Computed values

| Formula | Case | Functional | Remark | Initial-state indium 1s core-electron binding energy minus its mean value in the film without defects [eV] | In 1s BE shift (initial state only, same atom, defective minus pristine) [eV] |
|---|---|---|---|---|---|
| amorphous In-Ga oxide (In:Ga = 2:1) | In atom (bonded to 5 O; 3.08 Å from the defect) at an O vacancy holding one H (charge -1; as H on metal; the missing O was bonded to 2 In and 1 Ga; nearest metals Ga at 1.6 Å, In at 1.9 Å, In at 2.4 Å, In at 3.1 Å and Ga at 3.1 Å) | DFT (r2SCAN) | not checked against measurements; a learned potential made the glass; metals trap two of the electrons, and in HSE06 such forms are almost never as stable as charge +1; without the cell's charged background, about 0.2 eV higher per unit of positive charge; with the core hole its sign may differ | 0.11 | 0.06 |
| amorphous indium gallium zinc oxide with an atomic ratio of In:Ga:Zn = 5:1:3 | In atom (bonded to 5 O; 3.28 Å from the defect) at an O vacancy (charge 0; the missing O was bonded to 2 In, 1 Ga and 1 Zn; nearest metals In at 1.7 Å, In at 1.9 Å, Zn at 2.6 Å, Ga at 3.2 Å and Ga at 3.3 Å) | DFT (r2SCAN) | not checked against measurements; a learned potential made the glass; with the core hole its sign may differ | -0.50 | -0.36 |
| amorphous In-Ga-O with In:Ga = 3:1 | In atom (bonded to 6 O; 3.41 Å from the defect) at an O vacancy with one H 3.7 Å away (charge -1; as H on metal; the missing O was bonded to 2 In and 1 Ga; the metals nearest to the vacant site are In at 2.0 Å, In at 2.0 Å, In at 3.4 Å, In at 3.4 Å and In at 3.5 Å) | DFT (r2SCAN) | not checked against measurements; a learned potential made the glass; metals trap two of the electrons, and in HSE06 such forms are almost never as stable as charge +1; without the cell's charged background, about 0.2 eV higher per unit of positive charge; with the core hole its sign may differ | -0.11 | -0.25 |
| amorphous indium gallium zinc oxide with an atomic ratio of In:Ga:Zn = 2:1:2 | In atom (bonded to 5 O; 3.42 Å from the defect) at an O vacancy holding one H (charge +1; as H on metal; the missing O was bonded to 1 Ga and 3 Zn; nearest metals Zn at 2.0 Å, Zn at 2.2 Å, Ga at 2.3 Å, Zn at 2.7 Å and Zn at 3.3 Å) | DFT (r2SCAN) | not checked against measurements; a learned potential made the glass; without the cell's charged background, about 0.2 eV higher per unit of positive charge; with the core hole its sign may differ | 0.27 | 0.03 |
| amorphous In-Ga-Zn oxide (In:Ga:Zn = 3:2:1) | In atom (bonded to 6 O; 2.94 Å from the defect) at interstitial H (charge -1; as H on metal; nearest metals Ga at 1.7 Å, Zn at 1.7 Å, Ga at 2.4 Å, In at 2.9 Å and In at 2.9 Å) | DFT (r2SCAN) | not checked against measurements; a learned potential made the glass; usually not the lowest form at this charge; without the cell's charged background, about 0.2 eV higher per unit of positive charge; with the core hole its sign may differ | -0.54 | -0.02 |
| amorphous In2O3 | In atom (bonded to 5 O; 3.62 Å from the defect) at interstitial H (charge +1; as a hydroxyl; nearest metals In at 2.5 Å, In at 2.6 Å, In at 2.6 Å, In at 3.0 Å and In at 3.4 Å) | DFT (r2SCAN) | not checked against measurements; a learned potential made the glass; without the cell's charged background, about 0.2 eV higher per unit of positive charge; with the core hole its sign may differ | -0.15 | 0.07 |
| amorphous In-Ga-O with In:Ga = 1:5 | In atom (bonded to 6 O; to 5 O without the defect; 2.86 Å from the defect) at interstitial H (charge +1; as a hydroxyl; nearest metals Ga at 2.4 Å, Ga at 2.6 Å, Ga at 2.7 Å, In at 2.8 Å and In at 2.9 Å) | DFT (r2SCAN) | not checked against measurements; a learned potential made the glass; without the cell's charged background, about 0.2 eV higher per unit of positive charge; with the core hole its sign may differ | -0.03 | -0.22 |
| amorphous indium gallium zinc oxide with an atomic ratio of In:Ga:Zn = 1:4:1 | In atom (bonded to 6 O; 2.77 Å from the defect) at an O vacancy with one H 2.6 Å away (charge -1; as H on metal; the missing O was bonded to 1 In and 2 Ga; the metals nearest to the vacant site are Ga at 1.4 Å, In at 1.9 Å, Ga at 2.1 Å, Zn at 3.1 Å and Ga at 3.4 Å) | DFT (r2SCAN) | not checked against measurements; a learned potential made the glass; metals trap two of the electrons, and in HSE06 such forms are almost never as stable as charge +1; without the cell's charged background, about 0.2 eV higher per unit of positive charge; with the core hole its sign may differ | -0.29 | -0.04 |
| amorphous indium gallium zinc oxide with an atomic ratio of In:Ga:Zn = 2:3:1 | In atom (bonded to 6 O; 3.62 Å from the defect) at interstitial H (charge -1; as a hydroxyl; nearest metals Zn at 2.4 Å, Ga at 2.6 Å, In at 2.7 Å, In at 2.8 Å and Ga at 3.0 Å) | DFT (r2SCAN) | not checked against measurements; a learned potential made the glass; it may ionize in a larger cell; metals trap two of the electrons, and in HSE06 such forms are almost never as stable as charge +1; without the cell's charged background, about 0.2 eV higher per unit of positive charge; with the core hole its sign may differ | -0.38 | -0.15 |
| amorphous In-Zn-O with In:Zn = 5:1 | In atom (bonded to 6 O; 3.64 Å from the defect) at an O vacancy holding two H (charge +2; as one H on metal and a hydroxyl; the missing O was bonded to 2 In and 1 Zn; nearest metals Zn at 1.9 Å, In at 2.3 Å, In at 2.5 Å, Zn at 2.7 Å and In at 3.4 Å) | DFT (r2SCAN) | not checked against measurements; a learned potential made the glass; without the cell's charged background, about 0.2 eV higher per unit of positive charge; with the core hole its sign may differ | 0.04 | 0.15 |
| amorphous indium gallium zinc oxide with an atomic ratio of In:Ga:Zn = 10:1:1 | In atom (with a share of the trapped electrons; neighbours O at 2.16, 2.21, 2.21 and 2.35 Å; nearest metal In at 3.00 Å; 1.96 Å from the defect) at an O vacancy (charge 0; the missing O was bonded to 4 In; nearest metals In at 1.7 Å, In at 2.0 Å, In at 2.5 Å, In at 2.9 Å and Zn at 3.7 Å) | DFT (r2SCAN) | not checked against measurements; a learned potential made the glass; with the core hole its sign may differ | 0.41 | 0.22 |
| amorphous indium gallium zinc oxide with an atomic ratio of In:Ga:Zn = 4:1:1 | In atom (bonded to 5 O; to 6 O without the defect; 3.69 Å from the defect) at an O vacancy holding two H (charge +2; as one H on metal and a hydroxyl; the missing O was bonded to 3 In; nearest metals In at 2.1 Å, In at 2.1 Å, In at 2.2 Å, In at 3.0 Å and In at 3.5 Å) | DFT (r2SCAN) | not checked against measurements; a learned potential made the glass; the structure isn't a minimum in HSE06; without the cell's charged background, about 0.2 eV higher per unit of positive charge; with the core hole its sign may differ | 0.33 | 0.01 |